Computed values

At the LAK ΔSCF on r2SCAN geometries level, a metal with a share of the trapped electrons at interstitial H (charge -1; with two electrons trapped on metals) in gallium zinc oxide (amorphous, 1 Ga per 5 Zn) (remark: not checked against measurements; a learned potential made the glass; some sites may ionize in a larger cell; most sites include a lasting rearrangement of the glass; most sites are probably less stable than at charge +1) shows a 1σ of the Ga 2p CLS (N = 11 sites with Ga as that atom) of 0.28 eV.
At the HSE06 ΔSCF on r2SCAN geometries level, the nearest metal to an H on metal at an O vacancy holding one H (charge -1; with two electrons trapped on metals) in amorphous 3:2:1 indium-gallium-zinc oxide (remark: not checked against measurements; a learned potential made the glass; most sites may ionize in a larger cell; some sites include a lasting rearrangement of the glass; most sites are probably less stable than at charge +1) shows a 1σ of the Ga 2p CLS (N = 15 sites with Ga as that atom) of 0.35 eV, a 1σ of the In 3d CLS (N = 12 sites with In as that atom) of 0.26 eV and a 1σ of the Zn 2p CLS (N = 4 sites with Zn as that atom) of 0.35 eV.
At the LAK ΔSCF on r2SCAN geometries level, the nearest metal to an H on metal at an O vacancy holding one H (charge -1; with two electrons trapped on metals) in amorphous In-Ga-Zn oxide (In:Ga:Zn = 2:1:1) (remark: not checked against measurements; a learned potential made the glass; most sites may ionize in a larger cell; some sites aren't minima in HSE06; some sites include a lasting rearrangement of the glass; most sites are probably less stable than at charge +1) shows a 1σ of the Ga 2p CLS (N = 10 sites with Ga as that atom) of 0.34 eV.
At the LAK ΔSCF on r2SCAN geometries level, the metal atom (of those within 4 Å) whose 1s level changes most at interstitial H (charge +1) in amorphous InGaZnO4 (cooled at 270 K/ps) (remark: not checked against measurements; a learned potential made the glass; some sites include a lasting rearrangement of the glass) shows a 1σ of the Ga 2p CLS (N = 14 sites with Ga as that atom) of 0.21 eV and a 1σ of the Zn 2p CLS (N = 13 sites with Zn as that atom) of 0.30 eV.
According to r2SCAN ΔSCF, the nearest metal to an H on metal at an O vacancy holding one H (charge +1) in indium gallium oxide (amorphous, 3 In per 1 Ga) (remark: not checked against measurements; a learned potential made the glass; some sites aren't minima in HSE06; some sites include a lasting rearrangement of the glass) has a 1σ of the Ga 2p CLS (N = 10 sites with Ga as that atom) of 0.21 eV.
At the HSE06 ΔSCF on r2SCAN geometries level, a metal with a share of the trapped electrons at an O vacancy holding one H (charge -1; with two electrons trapped on metals) in amorphous 3:1:1 indium-gallium-zinc oxide (remark: not checked against measurements; a learned potential made the glass; most sites may ionize in a larger cell; some sites aren't minima in HSE06; some sites include a lasting rearrangement of the glass; most sites are probably less stable than at charge +1) shows a 1σ of the Ga 2p CLS (N = 14 sites with Ga as that atom) of 0.33 eV.
At the HSE06 ΔSCF on r2SCAN geometries level, the nearest metal to an H on metal at interstitial H (charge -1) in gallium zinc oxide (amorphous, 5 Ga per 1 Zn) (remark: not checked against measurements; a learned potential made the glass; some sites include a lasting rearrangement of the glass; most sites probably have a lower form) shows a 1σ of the Ga 2p CLS (N = 26 sites with Ga as that atom) of 0.30 eV and a 1σ of the Zn 2p CLS (N = 6 sites with Zn as that atom) of 0.34 eV.
According to LAK ΔSCF on r2SCAN geometries, a metal with a share of the trapped electrons at an O vacancy holding one H (charge -1; with two electrons trapped on metals) in amorphous In-Ga-Zn oxide (In:Ga:Zn = 1:2:1) (remark: not checked against measurements; a learned potential made the glass; some sites may ionize in a larger cell; some sites aren't minima in HSE06; some sites include a lasting rearrangement of the glass; most sites are probably less stable than at charge +1) has a 1σ of the Ga 2p CLS (N = 21 sites with Ga as that atom) of 0.19 eV and a 1σ of the In 3d CLS (N = 22 sites with In as that atom) of 0.27 eV.